First-principles data

crystal	functional	remark	core-level Hf 4f7/2 binding energy (interior line, about 5 Å deep, from the vacuum level, calibrated to one measured line) [eV]
HfO₂(1̄11) (monoclinic, hydroxylated, 2.3 terminal OH + 2.3 bridging OH + 2.3 H₂O per nm²)	r²SCAN ΔSCF on r²SCAN+rVV10 geometries	its lab check passed, but had no case like this; its calibration, in a metal, may not carry over	20.85